Computed values

V₂UO₆ in P3̄1m was studied in r2SCAN+U, where its bulk modulus K equals 213 GPa.